Calculated properties

Within RPBE, substitutional Ag on the Al site at the Σ5(310)[001] symmetric tilt grain boundary of CsCl-type NiAl (1.29 solute atoms per nm²) (remark: not checked against measurements) is found to have a segregation energy from the same sort of site in bulk NiAl (negative if bound) (most stable site) of -0.61 eV.